First-principles data

- NbTiW4CN5 (Pm): r2SCAN enthalpy of formation -0.76 eV atom⁻¹